sapphire (aluminum oxide), Ga_{Al}–O_{i}; DFT-r2SCAN; binding energy ((Ga_{Al}–O_{i})[+] formed from Ga_{Al}[0] + O_{i}[+], positive if bound) 0.13 eV; binding energy ((Ga_{Al}–O_{i})[0] formed from Ga_{Al}[0] + O_{i}[0], positive if bound) 0.03 eV; binding energy ((Ga_{Al}–O_{i})[2−] formed from Ga_{Al}[0] + O_{i}[2−], positive if bound) 0.23 eV